{"compound": "a-InGaZnO4 cooled at a rate of 270 × 10¹² K/s", "system": "O atom (bonded to 1 In and 3 Zn; 3.06 Å from the defect) at interstitial H (charge -1; as a hydroxyl; nearest metals Zn at 2.1 Å, Ga at 2.3 Å, Ga at 2.5 Å, In at 2.9 Å and In at 3.2 Å)", "method": "HSE06 on r2SCAN geometries", "remark": "such values missed their lab check; a learned potential made the glass; metals trap two of the electrons, and in HSE06 such forms are almost never as stable as charge +1; includes a lasting rearrangement of the glass", "¹⁷O quadrupolar coupling constant C_Q [MHz]": 2.23}